Simulation summary

bare Ru(0001) slab, inhibitor layer of acetylacetone (enol) (bound by Hacac → C5H7O2* + ½ H2), slab cell with a surface area of 1.57 nm² / r2SCAN+rVV10 (remark: this method missed its lab check on layers' densities and losses) / saturated surface coverage, with filling stopped when sites run out or the energy gain per further molecule is more than 1.9 eV below that of the first: 2.5 molecules per nm²
bare Cu(111) slab, inhibitor layer of FC6H4NH2 (bound by FC6H4NH2 → C6H5NF* + ½ H2), slab cell with a surface area of 1.48 nm² / rev-vdW-DF2//r2SCAN+rVV10 (remark: r2SCAN+rVV10 missed its lab check on layers' densities and losses; the full layer is unfavourable at 200 °C and 100 Pa) / saturated surface coverage, with filling stopped when sites run out or the energy gain per further molecule is more than 0.5 eV below that of the first: 5.4 molecules per nm²
bare W(110) slab, inhibitor layer of (3-aminopropyl)triethoxysilane (bound by APTES → SiC7H18NO2* + C2H5O*), slab cell with a surface area of 1.48 nm² / rev-vdW-DF2//r2SCAN+rVV10 (remark: r2SCAN+rVV10 missed its lab check on layers' densities and losses) / saturated surface coverage, with filling stopped when sites run out or the energy gain per further molecule is more than 2.2 eV below that of the first: 1.3 molecules per nm²
bare Pt(111) slab, inhibitor layer of (dimethylamino)trimethylsilane (bound by SiMe3(NMe2) → SiC5H14N* + ½ H2), slab cell with a surface area of 1.67 nm² / optB88-vdW//r2SCAN+rVV10 (remark: r2SCAN+rVV10 missed its lab check on layers' densities and losses) / saturated surface coverage, with filling stopped when sites run out or the energy gain per further molecule is more than 0.8 eV below that of the first: 1.8 molecules per nm²
methyl-functionalized amorphous SiO₂ (model of SiOCH) with 2.8 Si-CH₃/nm² and 1.4 OH/nm², inhibitor layer of benzotriazole (bound by benzotriazole + OH* → C6H4N3* + H2O), slab cell with a surface area of 1.45 nm² / r2SCAN+rVV10 (remark: this method missed its lab check on layers' densities and losses; another form might fill its gaps; one patch of a glass that a learned potential made; the full layer is unfavourable at 200 °C and 100 Pa; the slab may have a lower form; this layer may not form) / saturated surface coverage, with filling stopped when sites run out or the energy gain per further molecule is more than 0.5 eV below that of the first: 0.7 molecules per nm²
a-Si₃N₄ with 4.3 NH₂/nm² and 4.3 NH/nm², inhibitor layer of butylamine (bound by BuNH2 → C4H11N*), slab cell with a surface area of 1.16 nm² / ωB97M-V//r2SCAN+rVV10 (remark: r2SCAN+rVV10 missed its lab check on layers' densities and losses; another form might fill its gaps; one patch of a glass that a learned potential made; sensitive to the site; the slab has a lower form) / saturated surface coverage, with filling stopped when sites run out or the energy gain per further molecule is more than 0.5 eV below that of the first: 1.7 molecules per nm²
bare Mo(110) slab, inhibitor layer of isopropanol (bound by iPrOH → C3H7O* + ½ H2), slab cell with a surface area of 1.54 nm² / rev-vdW-DF2//r2SCAN+rVV10 (remark: r2SCAN+rVV10 missed its lab check on layers' densities and losses; the full layer's count is a toss-up) / saturated surface coverage, with filling stopped when sites run out or the energy gain per further molecule is more than 1.3 eV below that of the first: 3.9 molecules per nm²
a-HfO₂ with an OH site density of 6.7 sites/nm², inhibitor layer of iodoethane (bound by EtI → C2H5* + I*), slab cell with a surface area of 1.19 nm² / HSE06-D3(BJ)//r2SCAN+rVV10 (remark: r2SCAN+rVV10 missed its lab check on layers' densities and losses; one patch of a glass that a learned potential made) / saturated surface coverage, with filling stopped when sites run out or the energy gain per further molecule is more than 0.5 eV below that of the first: 1.7 molecules per nm²
bare Co(0001), inhibitor layer of acetic acid (bound by AcOH → C2H3O2* + ½ H2), 1.47 nm² cell / r2SCAN+rVV10 (remark: this method missed its lab check on layers' densities and losses) / saturated surface coverage, with filling stopped when sites run out or the energy gain per further molecule is more than 0.9 eV below that of the first: 6.8 molecules per nm²
amorphous Al2O3 with 7.2 OH per nm², inhibitor layer of (3-aminopropyl)triethoxysilane (bound by APTES + OH* → SiC9H22NO3* + H2O), 1.11 nm² cell / ωB97M-V//r2SCAN+rVV10 (remark: r2SCAN+rVV10 missed its lab check on layers' densities and losses; another form of the layer is likelier; one patch of a glass that a learned potential made; some protons have moved; the full layer is unfavourable at 200 °C and 100 Pa; the slab has a lower form) / saturated surface coverage, with filling stopped when sites run out or the energy gain per further molecule is more than 0.8 eV below that of the first: 2.7 molecules per nm²
clean TiSi₂(001) with the C54 structure, inhibitor layer of (dimethylamino)trimethylsilane (bound by SiMe3(NMe2) → SiC3H9* + C2H6N*), slab cell with a surface area of 1.57 nm² / optB88-vdW//r2SCAN+rVV10 (remark: r2SCAN+rVV10 missed its lab check on layers' densities and losses; its electronic state is in doubt; the slab has a lower form) / saturated surface coverage, with filling stopped when sites run out or the energy gain per further molecule is more than 0.5 eV below that of the first: 1.3 molecules per nm²
bare TiN(100), inhibitor layer of butyltrihydroxysilane (bound by Si(nBu)(OH)3 → SiC4H11O3* + ½ H2), 1.78 nm² cell / optB88-vdW//r2SCAN+rVV10 (remark: r2SCAN+rVV10 missed its lab check on layers' densities and losses; its electronic state is in doubt) / saturated surface coverage, with filling stopped when sites run out or the energy gain per further molecule is more than 1.6 eV below that of the first: 5.6 molecules per nm²